Simulation summary

Within OFR2, CaYIr4 (F-43m) (+2% biaxial strain in the (001) plane) is found to have a V/N of 18 A^3/atom.

Al2At3 (I41/amd) was studied in HSE06, where its theoretical electronic band gap equals 0.0 eV.

Within r2SCAN, monoclinic ZrW2HfSi4 (Pm, monoclinic) is found to have a density ρ of 9.925 g/cc, a ⟨dNN⟩ of 2.564 angstrom, a unit-cell edge length a of 4.964 angstrom, a lattice parameter b of 4.047 angstrom, a c of 6.243 angstrom and a β (conventional cell) of 90.19 °.

Within r2SCAN+SOC, orthorhombic InIrLaCa (Amm2, orthorhombic) is found to have a formation energy per atom of -0.6 eV/atom.